Calculated properties

With PBE+D3(BJ), we obtain for SSb2SeTe in R3m a hole mass (harmonic mean over directions) of 0.205 m_e, a shear modulus (Hill average) of 24.83 GPa, a Young's modulus (Hill average) of 61.48 GPa, an elastic constant C11 of 86.94 GPa and an elastic constant C12 of 27.72 GPa.

Calculations on an isolated sheet of Sb2SnTe4 in R-3m (1-layer) with TPSS yield a hole mass (harmonic mean over directions) of 0.160 m_e.

With r²SCAN+D3(BJ), we obtain for an isolated sheet of ordered InTe0.5Se0.5 in R3m (1-layer) a hole mass (harmonic mean over directions) of 0.239 m_e.

With GGA-PBE, we obtain for AgCr2KO8Rb2 in P-3m1 (remark: doubtful) a hole mass (harmonic mean over directions) of 5.284 m_e.

Calculations on Ga3BP4 in P-43m with GGA-PBEsol yield a hole mass (harmonic mean over directions) of 0.324 m_e, a shear modulus (Hill average) of 64.47 GPa, a Young's modulus (Hill average) of 159.0 GPa, a highest zone-centre vibration of the computed cell of 588.6 cm⁻¹, an energy of mixing from GaP and BP in the F-43m structure of 131.3 meV/atom and a Poisson's ratio (Hill average) of 0.233.

With GGA-PBEsol, we obtain for TiSiC2 in P63mc (remark: doubtful) a hole mass (harmonic mean over directions) of 1.576 m_e.

Calculations on ordered ZrMo0.5W0.5O5 in Cm with GGA-PBE yield a hole mass (harmonic mean over directions) of 1.858 m_e.

With DFT-LDA, we obtain for InGaAl2Sb2As2 in Pm (remark: doubtful: the gap is so narrow that the bands may be inverted) a hole mass (harmonic mean over directions) of 0.223 m_e.

Calculations on an isolated sheet of CdCl2 (cadmium(II) chloride) in P-4m2 (2L) with r²SCAN+D3(BJ) yield a hole mass (harmonic mean over directions) of 1.424 m_e.

With WC, we obtain for Al3As3Ga3PSb2 in P31m a hole mass (harmonic mean over directions) of 0.176 m_e and an energy of mixing from GaAlAsSb and GaAlAsP in the P3m1 structure of -5.457 meV/atom.

Calculations on an isolated sheet of Cu2S2Se2W in Fmm2 (1-layer) with PBE+D3(BJ) yield a hole mass (harmonic mean over directions) of 0.506 m_e.

Calculations on Al2CS in R3m with r²SCAN yield a hole mass (harmonic mean over directions) of 0.501 m_e.